Calculated properties

At the HSE level, interstitial H near the interface of SiO2 on 4H-SiC(1-100) (2.9 Å into the 4H-SiC from interface 1, bonded to 1 C + 1 Si at charge +1, bonded to 3 Si at charge -1) (remark: one site in one model; a metastable level; this method missed its lab check) shows a (+1/0) charge transition level above the VBM of 4H-SiC of 2.47 eV, an E_CBM − ε(+1/0) in 4H-SiC of 0.66 eV, a (+1/0) charge transition level above the VBM of amorphous SiO2 of 4.63 eV and an E_CBM(a-SiO2) − ε(+1/0) of 2.85 eV.